Au5 Bi4 Pd1 [I4] by r²SCAN => Im ε_inter at ħω = 3 eV 12, Im ε_inter at ħω = 5 eV 5.4
C1 Sc2 Zn1 Zr1 [P4/mmm] by r²SCAN => Im ε_inter at ħω = 3 eV 12, Im ε_inter at ħω = 5 eV 9.4
Ga5 Mg4 Ru1 [I4mm] by r²SCAN => Im ε_inter at ħω = 3 eV 17, Im ε_inter at ħω = 5 eV 4.3
C1 Si1 Ta3 [Cmcm] by r²SCAN => Im ε_inter at ħω = 3 eV 16, Im ε_inter at ħω = 5 eV 12
Y4InAsTe2 [P2/m] by r2SCAN+rVV10 => Im ε_inter at ħω = 3 eV 8.9, Im ε_inter at ħω = 5 eV 8.4
Au3 Bi1 Pd4 [I4/mmm] by r²SCAN => Im ε_inter at ħω = 3 eV 10, Im ε_inter at ħω = 5 eV 6.9
Ni4 Y3 Zn2 [C2/m] by r²SCAN => Im ε_inter at ħω = 0.5 eV 84, Im ε_inter at ħω = 0.75 eV 52, Im ε_inter at ħω = 1 eV 35, Im ε_inter at ħω = 1.25 eV 24, Im ε_inter at ħω = 1.5 eV 21, Im ε_inter at ħω = 2 eV 18
TiW [Fd-3m] by r²SCAN => Im ε_inter at ħω = 0.5 eV 26, Im ε_inter at ħω = 0.75 eV 21, Im ε_inter at ħω = 1 eV 21, Im ε_inter at ħω = 1.25 eV 19, Im ε_inter at ħω = 1.5 eV 21, Im ε_inter at ħω = 2 eV 18